Simulation summary

[r2SCAN] Ti4SiN2 in Cmcm: density of states within about 0.4 eV of the Fermi level = 0.493 states/eV per atom
[rev-vdW-DF2] YScAu2Ge2 in P3m1, trigonal, nickel atom occupying a gold lattice site (NiAu) (7-fold site), sublattice concentration 1/8: density of states within about 0.4 eV of the Fermi level = 0.203 states/eV per atom
[v2-sregTM] HfZr2PtAu2Al3 in Amm2, orthorhombic: density of states within about 0.4 eV of the Fermi level = 0.423 states/eV per atom
[r2SCAN+D3(BJ)-ATM] Zr5BN4 in I4/m, tetragonal: density of states within about 0.4 eV of the Fermi level = 0.267 states/eV per atom
[PBEsol] Sr3Au2Rh2Ge4 in C2/m, Co substituting for Rh, 1 in 6: density of states within about 0.4 eV of the Fermi level = 0.476 states/eV per atom, spin polarisation near the Fermi level = 2.12 %, net spin moment of the cell = 0.397 μB, largest spin moment on one atom = 0.380 μB
[MS-PBEl] Ca2Pd3Sn2 in R3m, rhombohedral: density of states within about 0.4 eV of the Fermi level = 0.489 states/eV per atom
[PBEsol] MgZr6Sn in P-6m2, In substituting for Sn, 1 in 6: density of states within about 0.4 eV of the Fermi level = 0.932 states/eV per atom
[r2SCAN] YB2C in Pbam, orthorhombic: density of states within about 0.4 eV of the Fermi level = 0.189 states/eV per atom
[HSE03] Mg3Ga in Pmmn, orthorhombic, neutral gallium vacancy (VGa), 32-atom supercell: density of states within about 0.4 eV of the Fermi level = 0.344 states/eV per atom
[HSE06] Sc3As2Te in P6_3/mmc, hexagonal, bromine atom occupying a tellurium lattice site (BrTe), sublattice concentration 1/8: density of states within about 0.4 eV of the Fermi level = 0.255 states/eV per atom
[r2SCAN] Ca2Ni4ZnP3 in C222, orthorhombic, selenium atom occupying a phosphorus lattice site (SeP) (5-fold site), sublattice concentration 1/9: density of states within about 0.4 eV of the Fermi level = 0.484 states/eV per atom
[rVV10] B1 uranium arsenide, zirconium atom occupying a uranium lattice site (ZrU), sublattice concentration 1/16: density of states within about 0.4 eV of the Fermi level = 2.471 states/eV per atom, spin polarisation near the Fermi level = 75.35 %, net spin moment of the cell = 37.56 μB, largest spin moment on one atom = 2.157 μB
[r2SCAN-L] IrCu2Al9 in P4/mmm, tetragonal, neutral iridium vacancy (VIr), 48-atom supercell: density of states within about 0.4 eV of the Fermi level = 0.347 states/eV per atom
[r2SCAN+rVV10] Co2Pt5Ni5 in C2/m: density of states within about 0.4 eV of the Fermi level = 0.949 states/eV per atom, spin polarisation near the Fermi level = -62.72 %, largest spin moment on one atom = 2.156 μB
[r2SCAN] Zr2Mo3Si4 in P2_1/c, monoclinic, neutral zirconium vacancy (VZr), 36-atom supercell: density of states within about 0.4 eV of the Fermi level = 0.513 states/eV per atom
[HSE06] CaCu2O3 in Pmmn, orthorhombic, palladium atom occupying a copper lattice site (PdCu), sublattice concentration 1/16: density of states within about 0.4 eV of the Fermi level = 0.188 states/eV per atom
[LDA] Ga2AlN2P in P63mc, Hg substituting for Ga (3-fold site), 25% Hg: density of states within about 0.4 eV of the Fermi level = 0.177 states/eV per atom
[r2SCAN] Ti2CF2, neutral F vacancy in a sheet, 45-atom cell: density of states within about 0.4 eV of the Fermi level = 0.351 states/eV per atom
[v2-sregTM] Hf4Co7Si6 in Im-3m, cubic, aluminum atom occupying a cobalt lattice site (AlCo) (6-fold site), sublattice concentration 1/14: density of states within about 0.4 eV of the Fermi level = 0.588 states/eV per atom
[HSE06] Au4InSnSb2 in I4/mmm, tetragonal: density of states within about 0.4 eV of the Fermi level = 0.410 states/eV per atom
[LDA] Zr2TiMoC4 in C2/m, monoclinic: density of states within about 0.4 eV of the Fermi level = 0.345 states/eV per atom
[HISS+SOC] Ta2Ti3NbW8Cr2 in Pm, monoclinic: density of states within about 0.4 eV of the Fermi level = 0.715 states/eV per atom
[r2SCAN] D022 tantalum trialuminide in I4/mmm, tetragonal, titanium atom occupying an aluminum lattice site (TiAl) (site 1 of 2), doped with 6.67% titanium: density of states within about 0.4 eV of the Fermi level = 0.246 states/eV per atom
[HSE06] TiCu2Al in Fm-3m, Mn substituting for Ti, 1 in 8: density of states within about 0.4 eV of the Fermi level = 0.261 states/eV per atom, spin polarisation near the Fermi level = 4.71 %, net spin moment of the cell = 4.766 μB, largest spin moment on one atom = 4.233 μB